First-principles data

ωB97X-D3(BJ) gives the reactant complex of the gas-phase abstraction Ru(acac)2(CO)2 + CH3 → Ru(CH3C(O)CHC(CH2)O)(acac)(CO)2 + CH4 (doublet; acac: acetylacetonate) an entropy at 298 K and 1 bar relative to the separated reactants of -94.8 J/(mol K), a total Hirshfeld charge on the first reactant's atoms of 0.01 e and a net spin population on the first reactant's atoms of 0.04.
ωB97X-D3(BJ) predicts that the reactant complex of the protolysis reaction Hf(N(CH3)2)4 + H2O2 → Hf(N(CH3)2)3(OOH) + HN(CH3)2 in the gas phase (multiplicity = 1) has an entropy at 298 K and 1 bar relative to the separated reactants of -170.7 J/(mol K) and a total Hirshfeld charge on the first reactant's atoms of -0.01 e.